First-principles data

MoₓW₁₋ₓS₂ (x = 0.25)/PtSe₂ vdW heterojunction by HSE06 with r2SCAN's spin-orbit shift -> computed energy gap of the bottom layer 1.74 eV, computed energy gap of the top layer 2.05 eV
MoₓW₁₋ₓS₂ (x = 0.75)/MgAl₂S₄ vdW heterojunction by HSE06 with r2SCAN's spin-orbit shift -> computed energy gap of the bottom layer 3.02 eV, computed energy gap of the top layer 2.06 eV
BiClTe/SnSb₂Te₄ vdW heterojunction by HSE06 with r2SCAN's spin-orbit shift -> computed energy gap of the bottom layer 0.585 eV, computed energy gap of the top layer 1.54 eV
CF on In2Se3-down by HSE06 with r2SCAN's spin-orbit shift -> computed energy gap of the bottom layer 1.50 eV, computed energy gap of the top layer 4.91 eV
HgI₂/PdSe₂ vdW heterojunction by HSE06 with r2SCAN's spin-orbit shift -> computed energy gap of the bottom layer 2.25 eV, computed energy gap of the top layer 2.56 eV
MgI₂/GaS vdW heterojunction by HSE06 with r2SCAN's spin-orbit shift -> computed energy gap of the bottom layer 3.30 eV, computed energy gap of the top layer 4.25 eV
SnS/WTeS vdW heterojunction by HSE06 with r2SCAN's spin-orbit shift -> computed energy gap of the bottom layer 1.65 eV, computed energy gap of the top layer 2.13 eV
MoTeS/BiOBr vdW heterojunction by HSE06 with r2SCAN's spin-orbit shift -> computed energy gap of the bottom layer 3.08 eV, computed energy gap of the top layer 1.49 eV
YOBr/WTeS vdW heterojunction by HSE06 with r2SCAN's spin-orbit shift -> computed energy gap of the bottom layer 1.65 eV, computed energy gap of the top layer 5.89 eV
GeBi₂Te₄/SnS vdW heterojunction by HSE06 with r2SCAN's spin-orbit shift -> computed energy gap of the bottom layer 2.13 eV
In2Se3-oct/WTe₂ vdW heterojunction by HSE06 with r2SCAN's spin-orbit shift (remark: unreliable, as it has next to no gap) -> computed energy gap of the bottom layer 1.14 eV, computed energy gap of the top layer 1.50 eV
MoₓW₁₋ₓTe₂ (x = 0.25)/PtS₂ vdW heterojunction by HSE06 with r2SCAN's spin-orbit shift -> computed energy gap of the bottom layer 2.62 eV, computed energy gap of the top layer 1.22 eV
CdI2 on PtS2 by HSE06 with r2SCAN's spin-orbit shift -> computed energy gap of the bottom layer 2.62 eV, computed energy gap of the top layer 3.12 eV
In2Se3-tet/HfS₂ vdW heterojunction by HSE06 with r2SCAN's spin-orbit shift -> computed energy gap of the bottom layer 2.01 eV, computed energy gap of the top layer 1.50 eV
LaOBr on antimonene by HSE06 with r2SCAN's spin-orbit shift -> computed energy gap of the bottom layer 1.47 eV, computed energy gap of the top layer 5.54 eV
YOI/BiOI vdW heterojunction by HSE06 with r2SCAN's spin-orbit shift -> computed energy gap of the bottom layer 2.01 eV, computed energy gap of the top layer 4.44 eV